(001)-oriented tetragonal platinum rhodium antimonide Pt2RhSb surface in P4/mmm, top layer half a layer of RhSb, then 2 Pt; r2SCAN; mean in-plane tensile surface stress: 2.9 N/m
rutile SnO2, Sn-site vacancy adjacent to a Nb-for-Sn substitution (V_Sn–Nb_Sn); HSE06 (remark: the host may rearrange around Nb_Sn–v_Sn(0); Nb_Sn–v_Sn can rearrange into a lower defect; the host may rearrange around v_Sn(-1); v_Sn can rearrange into a lower defect); binding energy of the complex for Nb_Sn[+] + V_Sn[−] -> (Nb_Sn-V_Sn)[0] (isolated defects minus complex): 2.25 eV
Ge, substitutional Ga adjacent to substitutional B (Ga_Ge–B_Ge); HSE06; binding energy of the complex for Fermi level at the valence band maximum (isolated defects minus complex): -0.30 eV; binding energy of the complex for Fermi level in the middle of the gap (isolated defects minus complex): -0.30 eV; binding energy of the complex for Fermi level at the conduction band minimum (isolated defects minus complex): -0.30 eV; binding energy of the complex for neutral defects (isolated defects minus complex): -0.30 eV
triclinic magnesium titanium nitride Mg4TiN4 in P-1, S-for-N substitution (S_N), crystallographic site 2i, (x, y, z) = (0.34, 0.32, 0.53); HSE06 (remark: further charges may be stable); ε(0/+) − Ev: 2.74 eV; Ec − ε(0/+): 0.04 eV